Q: What does DFT (r2SCAN) give for MgZn4SSe4 in R3m (at 1.5 GPa)?
A: The εs is 8.6.